DFT results

According to GGA-PBEsol, Ti7TeO16 (No. 8) has an atomic volume of 11.8 Å3/atom. According to r²SCAN+rVV10, ZnAlSbTe (No. 31) has a calculated density of 4.95 g/cm^3, an energy relative to competing phases of 9 meV atom⁻¹ and a cohesive energy of 3.06 eV/atom. According to r2SCAN meta-GGA, Ni8O7 (No. 11) has a ΔHf of -1.04 eV/atom. At the an optimally tuned hybrid with spin-orbit coupling level, orthorhombic Sc2Mo3O12 shows a calculated band gap of 6.21 eV. At the TASK level, LuHfTaN4 (No. 4) shows a calculated Eg^dir − Eg (TASK) of 0.34 eV. According to r²SCANh, Rb2VSe3 (No. 12) has an Eg (r2SCANh) of 1.81 eV and a r²SCANh direct–fundamental gap difference of 0.02 eV. According to r2SCAN meta-GGA, Ni3Be (I4/mmm) has a calculated density of 7.82 g/cm^3, an energy relative to competing phases of 87 meV atom⁻¹, a cohesive energy of 4.58 eV/atom and a D(EF) of 0.75 per eV per atom. According to r²SCAN+rVV10, In4As3S (No. 121) has a total magnetic moment per atom of 0.00 Bohr magnetons per atom.